Computed values

Compound, Functional, "Radius of the largest interstitial hole, to the nearest nucleus [Å]"
Mo (bcc) Sigma 13 (431)[-111] STGB, r2SCAN meta-GGA, 2.06
asymmetric 48.2° grain boundary (5 -7 1)/(-1 -1 1) (Σ15) in CsCl-type NiAl, r2SCAN meta-GGA, 2.11
Σ25 (430)/[001] symmetric tilt boundary in fcc iridium, r2SCAN meta-GGA, 2.17